| crystal | case | method | remark | result |
|---|---|---|---|---|
| amorphous SiO2 on amorphous InGaZnO4 (model 2) | O atom (bonded to 2 Si at 1.72 to 1.73 Å and 1 In at 2.19 Å; 4.6 Å from the defect's centre; 0.3 Å into the amorphous SiO2 from the interface) at an O vacancy (charge +2; 2.9 Å into the amorphous SiO2 from the interface) in a stack | PBEsol ΔSCF on HSE06 geometries | atoms' shifts narrowly missed their lab check; one small model of the interface; includes a wider rearrangement of the stack; atoms move off their sites; includes this model's interface dipole | final-state (screening) part of the O 1s shift (relative to the mean line inside the amorphous InGaZnO4 without the defect) 0.95 eV |
| Al2O3/4H-SiC(0001) stack | O atom (bonded to 3 Al at 1.74 to 1.92 Å; 2.2 Å from the defect's centre; 5.0 Å into the amorphous Al2O3 from the interface at the Si face (0001) of 4H-SiC) at an O vacancy (charge +2; 5.3 Å into the amorphous Al2O3 from the interface at the C face (000-1) of 4H-SiC) in a stack | PBEsol ΔSCF on HSE06 geometries | atoms' shifts narrowly missed their lab check; one small model of the interface; includes a wider rearrangement of the stack | final-state (screening) part of the O 1s shift (relative to the same atom without the defect) -0.05 eV |